Simulation summary

- amorphous InGaZnO4 with 6.9 OH groups/nm², surface In atom (bonded to 4 O; 4.3 Å below the adsorbate-free surface's top heavy atom) beside the adsorbed product of the step O-H* + O-GaMe2* → (O)2GaMe* + CH4 (earlier: GaMe3 binds at O-H and loses Me as CH4), surface coverage 0.86 nm⁻²: r²SCAN on r²SCAN+rVV10 geometries (remark: one small patch, and a learned potential made the glass; the surface is metastable, as it has a lower form; the product may have lower forms) ground-state QTAIM charge of In 1.88 e, Bader charge on In in the core-hole state, including the charge of the hole 2.27 e
- bixbyite In2O3, N(O)-Ga(In) pair, charge -1, on the In site with 6 O at 2.18 Å, atom: In with 1 N at 2.16 Å and 5 O at 2.16 to 2.29 Å, 2.2 Å from the defect: DFT (r2SCAN) In Bader charge q (ground state) 1.86 e, Δq_Bader(In) relative to the pristine bulk -0.08 e